The point defect Cl_{i} in orthorhombic IrSi (iridium monosilicide) (Pnma) (most stable site, Cl next to 1 Si and 3 Ir, host Si displaced off the lattice sites) was studied in r²SCAN, where its minimum Cl-Si distance equals 2.11 Å, its minimum Cl-Ir distance equals 2.26 Å and its Cl–vacancy distance (vacancy on the nearest ideal Si site) equals 1.25 Å.